Simulation summary

Crystal; Symmetry; Functional; Result
ZnHCl; P21/c, no. 14; r²SCAN+rVV10; average volume per atom 17.6 Å^3/atom
SrPd5; P6/mmm; r2SCAN meta-GGA; "Bader volume averaged over Sr sites 17.8 Å^3; Bader volume averaged over Pd sites 18.7 Å^3"
Rb3Ac2PuO6; C2/m, no. 12; r2SCAN meta-GGA; "density of states effective mass for electrons 0.44 mₑ; Nc at room temperature 7.3e+18 cm^-3; E(next same-spin CB) − E(lowest CB) 0.12 eV; hole DOS effective mass 22 mₑ; Nv at room temperature 2.6e+21 cm^-3; ΔE to next VB (same spin) 0.11 eV"
SrZnGaAl2; Imm2, no. 44; r2SCAN meta-GGA; "CIELAB lightness L* 80; CIELAB red-green coordinate a* -1; CIELAB b* (+ yellow, − blue) 1; CIELAB chroma C* 2"
Sr2HfRuO6; Fm-3m; r2SCAN meta-GGA; "bare conduction-electron plasma energy Ep 2.34 eV; energy of the lowest plasmon mode 1.11 eV; extent of the optically clear region above the plasmon energy 1.85 eV; solar absorptance αs (opaque) 78 %; T_lum (film thickness 10 nm) 95 %; mean ε2 over 800–2500 nm (interband only, no Drude term) 0.19"
DyCoIn5; P4/mmm, no. 123; r2SCAN meta-GGA; "Bader volume averaged over Dy sites 17.9 Å^3; Bader volume averaged over Co sites 15.7 Å^3; Bader volume averaged over In sites 23.9 Å^3"
Zr2PdAl3; P63/mmc, no. 194; r2SCAN meta-GGA; magnetization M 0.27 μB/atom
Ca2SnO2Se2; C2/m, no. 12; r2SCAN meta-GGA; conduction-band effective mass 1.20 mₑ
Ta5Nb5Si6; Cm, no. 8; r2SCAN meta-GGA; "Bader volume averaged over Ta sites 15.3 Å^3; Bader volume averaged over Nb sites 14.8 Å^3; Bader volume averaged over Si sites 17.3 Å^3"
Sc4InN2S; P-6m2; r2SCAN meta-GGA; "plasma energy 3.63 eV; vF,rms 4.18 ×10⁵ m/s; interconnect figure of merit ρλ 16.5 ×10⁻¹⁶ Ω m²; ωp,min 1.02 eV; maximum plasma frequency 4.39 eV; ρ0λ along the best axis 11.3 ×10⁻¹⁶ Ω m²"
Ta3Fe20B6; Fm-3m, no. 225; r2SCAN meta-GGA; "saturation magnetisation μ_0M_s 1.61 T; degree of spin polarisation at the Fermi energy -56 %"
HoCuSi; P63/mmc, no. 194; r2SCAN meta-GGA; "Bader volume averaged over Ho sites 15.9 Å^3; Bader volume averaged over Cu sites 16.5 Å^3; Bader volume averaged over Si sites 22.1 Å^3"